Ga$_2$PtCoTe$_6$ [P2$_1$/m] by r2SCAN+rVV10 → density 7.06 g/cm³, energy above competing phases 21 meV/atom, cohesive energy 3.56 eV/atom, states at Fermi level 0.17 per eV per atom
Fe$_2$NiO$_4$ [Imma] by r2SCAN+U → density 5.28 g/cm³, energy above competing phases 24 meV/atom [experiment: Fe2NiO4 (inverse spinel, Fd-3m): density 5.33 g/cm³ (powder)]
Mg$_2$Y$_2$O$_5$ [R$\bar{3}$m] by DFT-r2SCAN → calculated least direct gap 4.19 eV
SiO$_2$ [I$\bar{4}$2d] by an optimally tuned hybrid (PBE-based) → calculated excess of the least direct gap over the band gap, by the optimally tuned hybrid 0.06 eV, tuned share of exact exchange at short range 39.8 %, spread of the Wannier function that it's tuned on 1.23 Å²
BiGdO$_3$ [P2$_1$/m] by DFT-r2SCAN → largest atomic moment 6.87 μB, magnetisation 0.00 T, lead of parallel spins over the best other order -3 meV per magnetic atom
Ni2Au2Se5 [P2/m] by r2SCAN+rVV10 → net moment 0.00 μB per atom
ordered Ga$_{0.75}$Al$_{1.25}$O$_3$ [P$\bar{1}$] by r2SCANh → calculated band gap 6.23 eV
CdTlAs [R-3m] by DFT-r2SCAN → energy of formation -0.14 eV per atom